cubic perovskite SrSiO<sub>3</sub> (at a pressure of 15 GPa) was studied in PBEsol (remark: without LO-TO splitting), where its highest Γ-point phonon frequency equals 709 cm-1. Within TPSS, monoclinic ordered In<sub>2</sub>Se<sub>2.5</sub>S<sub>0.5</sub> (Pm) (same cell size and shape as Sc<sub>4</sub>Se<sub>5</sub>S) is found to have a computed VBM–CBM gap of 0.7 eV. Within LDA, YHfB4 (P6/mmm) is found to have a volume of 10 A^3/atom. Within HSEsol, hexagonal Zn<sub>3</sub>GaAl (P6<sub>3</sub>mc) is found to have a computed VBM–CBM gap of 0.0 eV.